Relaxed structures from a DFT study of the aqueous cleavage of the Si-N bond of SiF2-NH in the ring SiF2NH(SiH2NH) (a cluster model of silicon nitride) by HF; 3 further explicit waters

They can include metastable forms and fragments. Learned potentials proposed many of the starting structures.

The reactants' complex (3 F, 11 H, 2 N, 3 O and 2 Si atoms, singlet), relaxed in B3LYP-D4 in a continuum of water:
21
pbc="F F F"
F -2.458 0.684 -0.617
Si -1.064 0.182 -1.231
F -0.283 1.571 -1.411
N -0.263 -1.043 -0.349
Si -0.37 -2.158 -1.715
N -1.109 -0.829 -2.586
F -0.689 -1.112 2.592
O 2.405 -0.056 0.232
O -0.826 1.309 2.54
O 1.433 2.198 1.443
H -0.372 -1.265 0.644
H -1.239 -3.33 -1.471
H 0.934 -2.595 -2.257
H -1.316 -0.686 -3.569
H 1.834 1.427 0.967
H 1.55 -0.455 -0.051
H 2.892 0.104 -0.591
H -0.756 -0.099 2.569
H -1.581 1.606 2.008
H 1.287 2.87 0.759
H -0.008 1.678 2.095

The products' complex (3 F, 11 H, 2 N, 3 O and 2 Si atoms, singlet), relaxed in B3LYP-D4 in a continuum of water:
21
pbc="F F F"
F 3.058 0.371 1.199
Si 1.956 -0.24 0.147
F 3.205 -0.619 -0.948
N 1.17 0.788 -1.008
Si -0.26 1.683 -0.801
N -1.682 0.569 -0.423
F 0.71 0.158 1.287
O -1.024 -2.167 -0.729
O -1.783 0.315 2.445
O 1.543 -1.857 0.339
H 1.579 0.813 -1.942
H -0.278 2.64 0.319
H -0.632 2.326 -2.076
H -2.541 0.842 -0.917
H -0.907 -2.488 -1.636
H -1.483 -0.433 -0.671
H -0.118 -2.156 -0.344
H -0.815 0.232 2.352
H -1.916 1.126 2.959
H -1.902 0.559 0.598
H 2.118 -2.463 -0.151

An intermediate (3 F, 11 H, 2 N, 3 O and 2 Si atoms, singlet), relaxed in B3LYP-D4 in a continuum of water:
21
pbc="F F F"
F 0.94 2.893 -0.401
Si 1.024 1.274 -0.544
F 1.873 1.286 -1.962
N 2.161 0.417 0.418
Si 1.508 0.31 2
N 0.086 1.226 1.478
F -2.085 -2.709 -0.807
O -0.429 -1.835 -2.346
O -2.358 -0.227 0.406
O -0.338 0.606 -1.182
H -0.819 0.746 1.51
H 1.142 -1.05 2.452
H 2.272 1.011 3.056
H -0.281 -0.912 -2.012
H 3.041 0.06 0.051
H 0.426 -2.288 -2.261
H -1.373 -2.382 -1.459
H -0.04 2.159 1.879
H -2.413 -1.146 0.071
H -1.107 0.401 -0.591
H -3.232 0.161 0.245

An intermediate (3 F, 11 H, 2 N, 3 O and 2 Si atoms, singlet), relaxed in B3LYP-D4 in a continuum of water:
21
pbc="F F F"
F -2.372 -1.439 0.403
Si -0.923 -0.728 0.18
F 0.165 -1.398 1.188
N -0.452 -1.69 -1.333
Si -0.364 -0.226 -2.31
N -0.553 0.64 -0.815
F 1.706 -2.88 -1.215
O -1.431 0.449 1.576
O 0.411 2.003 2.418
O 2.055 1.651 0.277
H 0.773 -2.352 -1.245
H -1.466 -0.07 -3.286
H 0.936 -0.026 -2.985
H -0.784 1.616 -0.639
H -1.088 -2.435 -1.628
H -1.877 0.041 2.338
H -0.699 1.076 1.951
H 1.123 1.908 1.731
H 0.8 1.676 3.244
H 2.718 0.949 0.375
H 1.323 1.236 -0.225

An intermediate (3 F, 11 H, 2 N, 3 O and 2 Si atoms, singlet), relaxed in B3LYP-D4 in a continuum of water:
21
pbc="F F F"
F 2.685 -1.321 -0.642
Si 1.798 -0.031 -0.133
F 2.963 1.045 -0.453
N 0.556 -0.203 -1.494
Si -0.258 1.411 -1.381
N 0.551 1.677 0.158
F -0.411 0.605 2.48
O -1.243 -2.072 -0.68
O -2.344 -0.681 1.347
O 1.452 -0.58 1.34
H -0.119 -0.996 -1.228
H 0.243 2.301 -2.436
H -1.715 1.252 -1.299
H 1.067 2.555 0.274
H 0.96 -0.482 -2.399
H -0.815 -2.868 -0.33
H -1.661 -1.626 0.108
H -0.009 1.52 1.023
H -1.623 -0.189 1.837
H 0.728 -0.113 1.889
H -2.807 -1.203 2.019

An intermediate (3 F, 11 H, 2 N, 3 O and 2 Si atoms, singlet), relaxed in B3LYP-D4 in a continuum of water:
21
pbc="F F F"
F -0.762 -0.59 2.336
Si -0.995 0.142 0.831
F -2.466 0.794 1.283
N 0.95 -0.288 0.483
Si 1.581 1.193 1.226
N -0.055 1.759 1.642
F -0.954 0.996 -0.615
O -0.985 -1.898 -2.49
O 1.464 -0.675 -2.365
O -1.576 -1.266 0.066
H 1.227 -1.161 0.942
H 2.217 2.072 0.235
H 2.382 0.918 2.428
H -0.255 1.849 2.644
H 1.154 -0.4 -0.531
H -1.643 -1.471 -3.059
H -1.257 -1.671 -1.562
H 1.428 0.179 -2.822
H 0.579 -1.088 -2.524
H -1.684 -2.028 0.652
H -0.351 2.634 1.199

An intermediate (3 F, 11 H, 2 N, 3 O and 2 Si atoms, singlet), relaxed in B3LYP-D4 in a continuum of water:
21
pbc="F F F"
F -1.091 -1.682 -0.341
Si -1.369 -0.937 1.076
F -2.958 -0.838 1.415
N -1.524 0.831 0.086
Si -0.359 1.569 1.224
N -0.153 -0.01 1.888
F -1.163 -2.321 1.969
O -0.49 0.667 -2.601
O 1.791 -0.797 -2.219
O 2.367 -0.97 0.467
H -2.47 1.226 0.072
H 0.818 2.132 0.535
H -1.003 2.569 2.099
H 0.302 -0.302 2.752
H 1.596 -0.647 0.973
H -1.197 0.787 -0.903
H -0.206 1.528 -2.942
H 0.347 0.15 -2.481
H 2 -0.874 -1.256
H 3.09 -0.371 0.71
H 1.671 -1.709 -2.525

An intermediate (3 F, 11 H, 2 N, 3 O and 2 Si atoms, singlet), relaxed in B3LYP-D4 in a continuum of water:
21
pbc="F F F"
F -0.691 -1.953 0.133
Si -1.531 -0.84 0.969
F -2.986 -1.29 0.307
N -1.62 0.823 0.494
Si -0.258 1.525 1.287
N 0.218 -0.14 1.731
F -1.927 -1.364 2.457
O -0.732 0.637 -2.405
O 1.693 -0.656 -2.364
O 2.517 -1.007 0.222
H -2.463 1.264 0.132
H 0.731 2.175 0.406
H -0.546 2.35 2.477
H 0.354 -0.334 2.728
H 1.063 -0.491 1.232
H -1.039 0.752 -1.483
H -0.657 1.539 -2.754
H 0.818 -0.195 -2.39
H 2.241 -0.875 -0.72
H 3.274 -0.414 0.346
H 1.541 -1.507 -2.802

An intermediate (3 F, 11 H, 2 N, 3 O and 2 Si atoms, singlet), relaxed in B3LYP-D4 in a continuum of water:
21
pbc="F F F"
F -0.476 2.548 1.866
Si 0.023 1.255 0.968
F 0.262 1.775 -0.58
N 1.749 1.294 1.474
Si 1.762 -0.253 2.188
N 0.151 -0.427 1.525
F -1.654 0.984 0.555
O -2.457 0.44 -1.918
O -0.469 -0.871 -2.735
O 0.433 -2.019 -0.729
H 2.445 2.024 1.375
H 2.751 -1.232 1.664
H 1.815 -0.341 3.673
H -0.636 -0.941 1.918
H -2.205 0.712 -1.002
H -1.29 -0.293 -2.435
H -2.603 1.266 -2.407
H -0.078 -1.366 -1.868
H 0.216 -0.264 -3.068
H -0.055 -2.84 -0.556
H 0.314 -1.449 0.092
